DFT results

* double perovskite LiLa2RuO6, neutral H interstitial (H_{i}), 40-atom cell, chemical potentials of the pure elements: r²SCAN+D3(BJ) (remark: not the ground state; doubtful: it includes the strain energy of another functional's geometry) E_f -0.08 eV
* Cs2PdI2Br4 (I4/mmm, no. 139): B3LYP calculated largest eigenvalue gap in the neighborhood of the Fermi level 1.886 eV, calculated HOMO-LUMO energy gap ΔE_HL 1.886 eV
* Tl5InS4 (C2/m, no. 12), two-dimensional crystal, 1L nanosheet: r²SCAN+rVV10 valence band maximum below the vacuum level 4.57 eV
* VSn2PtS7Te (Cm): rMGGAC average DOS within approximately ±0.4 eV of the Fermi level 0.290 states/eV per atom, spin polarisation in the vicinity of the Fermi level 49.32 %, largest on-site spin moment 1.670 μ_B
* Mg14InBi (P-6m2, no. 187), Ca replacing Mg (Ca_{Mg}) (next to 1 Bi, 1 In and 10 Mg), 1 out of 42: r²SCAN+rVV10 average DOS within approximately ±0.4 eV of the Fermi level 0.394 states/eV per atom
* V2WRh (P4/mmm, no. 123): AM05 average DOS within approximately ±0.4 eV of the Fermi level 1.092 states/eV per atom
* Sn2SiTeSe2S (Cm, no. 8): PET-OMat-S (machine-learned potential) (remark: doubtful: the cell and its end members may not have kept one structure) mixing energy relative to Sn2SiSe3S and Sn2SiTe3S in the Cm structure -9.554 meV/atom
* Nb4W5 (I4/mmm), (100) surface, 19.2 Å film: PET-OMat-S (machine-learned potential) surface energy γ 3.37 J/m2
* Sc2GeSe4 (R3m, no. 160), neutral Se vacancy defect (Vac_{Se}) (site 1 of 4), 28-atom supercell: hybrid DFT (HSE06) calculated largest eigenvalue gap in the neighborhood of the Fermi level 0.936 eV, calculated HOMO-LUMO energy gap ΔE_HL 0.000 eV
* ScZr5Ru4 (P4/mmm, no. 123): DFT (r2SCAN) formation energy per atom -0.54 eV atom⁻¹
* SrUSe2O8 (P-1), F substituting for O (site 5 of 8), 1 in 16: PBEsol+U net magnetic moment of the simulation cell (spin only) 0.999 μ_B, largest on-site spin moment 0.385 μ_B
* (11-20) InNiO3 surface (R3c, no. 161), slab thickness = 7.8 Å: hybrid DFT (HSE06) electron affinity χ 6.12 eV